Calculations on a top Zr atom (originally bonded to 6 F; already out on the surface, 6.4 Å from its lattice site) on fluorinated m-ZrO₂(1̄11) with 18.0 F/nm² (rebuilt surface, 1.33 nm² simulation cell) with r²SCAN+rVV10 (remark: the surface has many rebuilt forms, and lower ones may exist; the surface is metastable, as it has a lower form) yield a Bader charge of the Zr atom of 2.82 e and a length of the Zr atom's shortest bond to the surface of 2.21 Å.
Calculations on a top Zr atom (originally bonded to 6 F) carrying 4 NMe2 (the surface has 4 F fewer) on amorphous ZrF4 (1.39 nm² cell) with r²SCAN+rVV10 (remark: a state may be metastable; one site of one small amorphous model) yield a Bader charge of the Zr atom of 2.38 e, a total Bader charge of the ligands of -2.02 e, an outward displacement of the Zr atom of 1.85 Å, a length of the Zr atom's shortest bond to the surface of 2.34 Å and a number of the Zr atom's remaining bonds to the surface of 1.